Calculations on Zr3Os4Al [R-3m] with DFT (r2SCAN) yield a density of 13.30 g/cm³, a cohesive energy per atom of 7.21 eV/atom and a N(EF) of 0.41 per eV per atom.
With DFT (r2SCAN), we obtain for AlB3O6 [Pnma, #62] a density of 2.39 g/cm³, a decomposition energy ΔEd (compound minus competing phases) of 157 meV per atom and a cohesive energy per atom of 6.49 eV/atom.
Experimentally, BaTa2O6 (hexagonal, P6/mmm) has a density of 7.65 g/cm³ (experimental density). Calculations on barium tantalum oxide (BaTa2O6) [Fm-3m, #225] with DFT (r2SCAN) yield a density of 7.79 g/cm³, a decomposition energy ΔEd (compound minus competing phases) of 76 meV per atom and a cohesive energy per atom of 7.10 eV/atom.
With DFT (r2SCAN), we obtain for thulium tantalum boride (TmTa5B12) [R-3m, #166] a density of 11.83 g/cm³ and a N(EF) of 0.246 per eV per atom.
With r²SCAN+rVV10, we obtain for potassium sodium copper sulfide (KNaCu6S4) [R-3m, #166] a density of 3.67 g/cm³, a decomposition energy ΔEd (compound minus competing phases) of 58 meV per atom and a cohesive energy per atom of 3.77 eV/atom.
Calculations on sodium neptunium oxide (NaNpO4) [Cmmm, #65] with r²SCAN+U yield a density of 6.30 g/cm³ and a decomposition energy ΔEd (compound minus competing phases) of 96 meV per atom.
With revTPSS, we obtain for Na2AgPS4 [Pmn2_1, #31] a density of 2.89 g/cm³.
With DFT (r2SCAN), we obtain for Sr3BiGaHf4Ge3O20 [C2] a density of 6.68 g/cm³, a decomposition energy ΔEd (compound minus competing phases) of 17 meV per atom and a cohesive energy per atom of 6.13 eV/atom.
With DFT (r2SCAN), we obtain for intermetallic TaW3 [Immm, #71] a density of 18.62 g/cm³, a decomposition energy ΔEd (compound minus competing phases) of 5 meV per atom, a cohesive energy per atom of 8.06 eV/atom and a N(EF) of 0.34 per eV per atom.
With r²SCAN+rVV10, we obtain for lithium tantalum niobium oxide (Li2TaNbO4) [Pmma, #51] a density of 7.59 g/cm³, a decomposition energy ΔEd (compound minus competing phases) of 56 meV per atom and a cohesive energy per atom of 6.31 eV/atom.
With DFT (r2SCAN), we obtain for intermetallic Sc2Fe [P-1, #2] a density of 4.07 g/cm³, a decomposition energy ΔEd (compound minus competing phases) of 108 meV per atom, a cohesive energy per atom of 4.21 eV/atom and a N(EF) of 0.64 per eV per atom.
Calculations on mercury vanadium oxide (Hg2VO3) [C2/m, #12] with DFT (r2SCAN) yield a density of 7.91 g/cm³, a decomposition energy ΔEd (compound minus competing phases) of 10 meV per atom and a cohesive energy per atom of 3.91 eV/atom.
With DFT (r2SCAN), we obtain for intermetallic Fe3Ni [R-3m, #166] a density of 8.16 g/cm³, a decomposition energy ΔEd (compound minus competing phases) of 20 meV per atom, a cohesive energy per atom of 4.71 eV/atom and a N(EF) of 0.52 per eV per atom.
Calculations on zinc cobalt selenide (ZnCo2Se4) [P3m1, #156] with r²SCAN+rVV10 yield a density of 5.84 g/cm³, a decomposition energy ΔEd (compound minus competing phases) of 156 meV per atom, a cohesive energy per atom of 3.54 eV/atom and a N(EF) of 0.41 per eV per atom.
With DFT (r2SCAN), we obtain for GeSiC2 [P3m1, #156] a density of 4.66 g/cm³, a decomposition energy ΔEd (compound minus competing phases) of 205 meV per atom and a cohesive energy per atom of 5.89 eV/atom.
Calculations on indium oxide (In3O2) [P-3m1, #164] with DFT (PBEsol) yield a density of 6.95 g/cm³, a decomposition energy ΔEd (compound minus competing phases) of 55 meV per atom and a N(EF) of 0.18 per eV per atom.